{"compound": "an O vacancy with added 2 F near the interface of orthorhombic HfO2(100) on amorphous SiO2", "system": "0.7 Å into the orthorhombic HfO2 from interface 1", "method": "HSE06", "remark": "one site in one model; shallow levels aren't counted; includes a wider rearrangement of the stack", "stable charge with the Fermi level at the VBM of orthorhombic HfO2 [e]": 2, "stable charge with the Fermi level at the CBM of orthorhombic HfO2 [e]": -2}